compound  case  functional  remark  result
α-cristobalite SiO2(101) slab with 4.9 single Si–OH groups per square nanometer of surface  reaction O-H* + Ge2H6 → O-GeH3* + GeH4 (first ligand exchange; GeH3 = germyl), 1.63 nm² cell  transition-state theory on HSE06-D3(BJ)//r2SCAN+rVV10 with a ωB97M-V cluster correction  r2SCAN+rVV10 missed its lab check on barriers  log10(kf/s⁻¹) at 300 °C starting from the adsorbed pre-reaction complex -6.0; log10(kf/s⁻¹) at 400 °C starting from the adsorbed pre-reaction complex -3.4
hydroxylated wurtzite ZnO(0001), OH_br density = 5.6 nm⁻² (br = bridging)  reaction OH* + N2H4 → NHNH2* + H2O (surface group's replacement), 1.08 nm² cell  transition-state theory on HSE06-D3(BJ)//r2SCAN+rVV10  not checked against measurements; a more strongly bound state lies off this path; the polar slab has an unscreened field; the product isn't quite the equation's; the products lie above the transition state  lg(k/s⁻¹), adsorbed state → TS, at 100 °C 11.4; lg(k/s⁻¹), adsorbed state → TS, at 200 °C 11.6; lg(k/s⁻¹), adsorbed state → TS, at 300 °C 11.7; lg(k/s⁻¹), adsorbed state → TS, at 400 °C 11.8